First-principles data

ordered WSe0.75Te1.25 in Pm; r2SCAN+D3(BJ); cell volume per atom: 24.1 Å3/atom